[PET-OMAD-S (machine-learned potential)] Na4Lu4Se5S3 (Cm): average volume per atom = 23 Å^3/atom